{"compound": "Fe2Al", "space_group": "Pnma", "method": "DFT-r2SCAN", "magnetisation [T]": 1.53, "spin polarisation at Fermi level [%]": -32}
{"compound": "LiInNpCl6", "space_group": "P-31c", "method": "r2SCAN+rVV10", "magnetisation [T]": 0.13}
{"compound": "americium oxychloride", "space_group": "P4/nmm", "method": "DFT-r2SCAN", "magnetisation [T]": 1.28, "spin polarisation at Fermi level [%]": 100}
{"compound": "Ba3LuPd2O9", "space_group": "P63/mmc", "method": "DFT-r2SCAN", "magnetisation [T]": 0.054, "spin polarisation at Fermi level [%]": -83}
{"compound": "BaLa2CuO5", "space_group": "I4cm", "method": "r2SCAN+U", "magnetisation [T]": 0.084, "lab value": "BaLa2CuO5 (La 422-phase, tetragonal P4/mbm): saturation moment per atom = 0.95 μB (per Cu atom)"}
{"compound": "C8H12Cu2O8P2", "space_group": "P21/c", "method": "r2SCAN+rVV10", "magnetisation [T]": 0.040}
{"compound": "Y2NiIr4Ge3", "space_group": "P-4m2", "method": "DFT-r2SCAN", "magnetisation [T]": 0.025, "spin polarisation at Fermi level [%]": 5}
{"compound": "K2TlPuF6", "space_group": "P21/c", "method": "r2SCAN+U", "magnetisation [T]": 0.29}
{"compound": "Mn3FeSn2(PO4)6", "space_group": "P1", "method": "r2SCAN+U", "magnetisation [T]": 0.24}
{"compound": "Ca2Co12As7", "space_group": "P-6", "method": "DFT-r2SCAN", "magnetisation [T]": 0.34, "spin polarisation at Fermi level [%]": 19}
{"compound": "Rb5Pu3O12", "space_group": "P-62m", "method": "DFT-r2SCAN", "magnetisation [T]": 0.15, "spin polarisation at Fermi level [%]": 100}
{"compound": "ytterbium(II) fluoride", "space_group": "P42/mnm", "method": "DFT-r2SCAN", "magnetisation [T]": 0.017, "spin polarisation at Fermi level [%]": -91}
{"compound": "Tl2Bi2NpS6", "space_group": "C2/m", "method": "r2SCAN+rVV10", "magnetisation [T]": 0.11}
{"compound": "V4Mn3Fe", "space_group": "Pmmm", "method": "DFT-r2SCAN", "magnetisation [T]": 0.16, "spin polarisation at Fermi level [%]": 5}
{"compound": "Sr3CrNb2O9", "space_group": "P-3m1", "method": "r2SCAN+U", "magnetisation [T]": 0.12, "spin polarisation at Fermi level [%]": -100}
{"compound": "SrAl(PO4)2", "space_group": "P-3m1", "method": "DFT-r2SCAN", "magnetisation [T]": 0.077, "spin polarisation at Fermi level [%]": -86}
{"compound": "Sc5Fe2Au", "space_group": "I4/mcm", "method": "DFT-r2SCAN", "magnetisation [T]": 0.12, "spin polarisation at Fermi level [%]": -13}
{"compound": "Y4ZrSi3", "space_group": "P-31m", "method": "DFT-r2SCAN", "magnetisation [T]": 0.009, "spin polarisation at Fermi level [%]": 9}
{"compound": "K2PbCoO4", "space_group": "I-4", "method": "r2SCAN+U", "magnetisation [T]": 0.26}
{"compound": "ZrNb2Co9", "space_group": "R-3m", "method": "DFT-r2SCAN", "magnetisation [T]": 1.03, "spin polarisation at Fermi level [%]": -41}
{"compound": "CuC4N10H10Cl2", "space_group": "P-1", "method": "r2SCAN+rVV10", "magnetisation [T]": 0.044}
{"compound": "Co3Sn2", "space_group": "Pnma", "method": "DFT-r2SCAN", "magnetisation [T]": 0.64, "spin polarisation at Fermi level [%]": -52}
{"compound": "MoFe4Ru", "space_group": "F-43m", "method": "DFT-r2SCAN", "magnetisation [T]": 1.54, "spin polarisation at Fermi level [%]": -54}
{"compound": "Cs2Rb3OsO6", "space_group": "C2/m", "method": "DFT-r2SCAN", "magnetisation [T]": 0.047}